DFT results

BaCaH4 (Pnma)
functional: hybrid DFT (HSE06)
calculated bandgap: 2.43 eV

trigonal Sn3Ti2HfB2O9N2 (0001) (P3, #143)
functional: DFT (r2SCAN)
E_surf: 0.02 J/m²

orthorhombic silver tetrachloropalladate (Pbca, #61)
functional: r2SCAN+rVV10
density: 4.92 g/cc
energy above the lowest-energy combination of other phases: 6 meV atom⁻¹
cohesive energy Ec: 2.97 eV per atom

hexagonal Zr2Cu3NaO6 (P6_3/mcm, #193)
functional: DFT (r2SCAN)
magnetic moment per atom: 0.00 Bohr magnetons per atom

triclinic BiPbKTeO6 (P1, #1)
functional: hybrid DFT (HSE06)
calculated bandgap: 3.70 eV

SnTaWO7 (P21/m)
functional: DFT (r2SCAN)
ΔHf: -2.25 eV per atom

tetragonal ordered MgSn0.5Si0.5P2 (103) (I-4, #82)
functional: DFT (r2SCAN)
E_surf: 0.94 J/m²

monoclinic V2Ta3AgO13 (Cm, #8)
functional: r2SCAN+rVV10
mean atomic volume: 15.0 Å3/atom